Calculated properties

crystal	space group	system	theory	remark	result	experiment
Hf3TaSe8	P-3m1	neutral Hf interstitial, 36-atom cell	rev-vdW-DF2	-	DOS near E<sub>F</sub> (about ±0.4 eV) 0.278 states/eV per atom	-
monoclinic PbGeI<sub>4</sub>	C2/m	2D form, 4 layers thick	HISS+SOC	-	calculated band gap 2.5 eV	-
tetragonal CaRu<sub>2</sub>C<sub>2</sub> (100)	I4/mmm	slab thickness = 5.7 Å	r2SCAN	-	surface energy 1.5 J m⁻²	-
wurtzite beryllium monoxide	-	Si<sub>O</sub> defect, substitution level 1/24	HSE12	-	calculated largest gap near E<sub>F</sub> 3.381 eV; calculated HOMO-LUMO energy gap ΔE<sub>HL</sub> 2.355 eV; total spin magnetic moment of the cell 2 μB; max. atomic spin moment m<sub>s</sub> 0.549 μB	undoped BeO (P63mc): band gap 10.6 eV
triclinic Zn<sub>4</sub>In<sub>4</sub>GaGe<sub>3</sub>	P1	-	SevenNet-l3i5 (machine-learned potential)	doubtful: it relaxed to a cell whose proportions differ from the given one's by over 8%	ΔH<sub>f</sub> 0.1 eV per atom	-
Ag2ZnSiS4	Pc	Sb substituting for Si, 1 in 4	PBEsol+D3(BJ)	-	total spin magnetic moment of the cell 0.924 μB; max. atomic spin moment m<sub>s</sub> 0.129 μB	-
cubic RhPtNiGa	F-43m	-	PBEsol+DMFT	-	maximum PM-phase persistent d-shell moment 0.624 μB; max. instantaneous d moment 1.176 μB; quasiparticle mass enhancement 2.178	-
orthorhombic NbPtSi	Pnma	-	PET-OMAD-S (machine-learned potential)	-	ΔH<sub>f</sub> -0.9 eV per atom	-